DFT results

- MgZrS2 (space group P63/mmc, no. 194), constrained to the MgZrSe2 lattice: GW (G₀W₀@r2SCAN) theoretical Eg (direct) 1.192 eV
- Co2Si3 (space group P-3m1, no. 164): DFT (PBEsol) E_form -0.59 eV/atom